{"compound": "VMo₂", "space_group": "C2/m", "system": "(001) surface, 13.1 Å thick film", "method": "PBEsol", "γ_surf [J/m²]": 3.1}
{"compound": "Mg3PtAu2", "space_group": "P4/mmm", "system": "(110) surface, 4.5 Å film", "method": "HSE12s", "remark": "doubtful: it includes the strain energy of another functional's geometry", "γ_surf [J/m²]": 1.0}
{"compound": "YInBi2", "space_group": "P4/mmm", "system": "(110) surface, 11.8 Å film", "method": "PET-OMat-S (machine-learned potential)", "γ_surf [J/m²]": 0.4}
{"compound": "NbRh₅", "space_group": "Cmmm", "system": "(100) surface, 5.7 Å thick film", "method": "HSE06", "remark": "doubtful: it includes the strain energy of another functional's geometry", "γ_surf [J/m²]": 2.9}
{"compound": "Pt6Ge3Si", "space_group": "Amm2", "system": "(010) surface, 3.5 Å film", "method": "HSE06", "remark": "doubtful: it includes the strain energy of another functional's geometry", "γ_surf [J/m²]": 0.8}
{"compound": "IrSbTe", "space_group": "P2₁3", "system": "(001) surface, 9.6 Å thick film", "method": "PET-MAD-S 1.6 (machine-learned potential)", "γ_surf [J/m²]": 1.1}
{"compound": "Ag4Cu", "space_group": "C2/c", "system": "(001) surface, 9.2 Å film", "method": "MEAM (force field)", "γ_surf [J/m²]": 0.8}
{"compound": "Al3AsSb2", "space_group": "I-4m2", "system": "(100) surface, 8.5 Å film", "method": "PBEsol", "γ_surf [J/m²]": 0.7}
{"compound": "CaBe2Ge2-type SrPd₂Sb₂", "system": "(100) surface, 11.6 Å thick film", "method": "PBEsol", "γ_surf [J/m²]": 0.8}
{"compound": "TaMo6", "space_group": "R-3", "system": "(11-20) surface, 17.6 Å film", "method": "HSE12", "remark": "doubtful: it includes the strain energy of another functional's geometry", "γ_surf [J/m²]": 3.6}
{"compound": "V₃Mo₂Ru", "space_group": "P4/mmm", "system": "(110) surface, 8.5 Å thick film", "method": "PBEsol", "γ_surf [J/m²]": 3.0}
{"compound": "BaRhCu₂", "space_group": "R3m", "system": "(112̄0) surface, 4.3 Å thick film", "method": "HSEsol+SOC", "remark": "doubtful: it includes the strain energy of another functional's geometry", "γ_surf [J/m²]": 1.0}
{"compound": "Tl3In2I5", "space_group": "C2/m", "system": "(100) surface, 14.0 Å film", "method": "r2SCAN", "remark": "doubtful: the cells may differ in a second way, such as a distortion that only some of them made, so their differences needn't come from the stated change", "γ_surf [J/m²]": 0.1}
{"compound": "LaAuO", "space_group": "R3̄m", "system": "(112̄0) surface, 6.1 Å thick film", "method": "SCAN+rVV10", "remark": "doubtful: it includes the strain energy of another functional's geometry", "γ_surf [J/m²]": 0.9}
{"compound": "La₄AuAg₂Ga", "space_group": "R3̄m", "system": "(112̄0) surface, 7.9 Å thick film", "method": "HSE06", "remark": "doubtful: it includes the strain energy of another functional's geometry", "γ_surf [J/m²]": 0.8}
{"compound": "KHSe₃", "space_group": "P1̄", "system": "(001) surface, 18.9 Å thick film", "method": "PBEsol", "γ_surf [J/m²]": 0.2}